First-principles data

transition-state theory on HSE06-D3(BJ)//r²SCAN+rVV10 run on SiO2(101) (α-cristobalite, 4.9 single silanols/nm²), reaction O-WF5* + tBuOH → O-WF4(OtBu)* + HF (co-reactant's ligand exchange; following O-H* + WF6 → O-WF5* + HF; the grafted W is bonded to one O of the surface), 1.63 nm² surface cell (remark: r2SCAN+rVV10 missed its lab check on barriers; a higher saddle may lie on the way) finished: log10 of the rate constant of crossing the barrier in s⁻¹ (from the adsorbed state, 100 °C) = -3.7, log10 of the rate constant of crossing the barrier in s⁻¹ (from the adsorbed state, 200 °C) = -0.4, log10 of the rate constant of crossing the barrier in s⁻¹ (from the adsorbed state, 300 °C) = 1.7, log10 of the rate constant of crossing the barrier in s⁻¹ (from the adsorbed state, 400 °C) = 3.3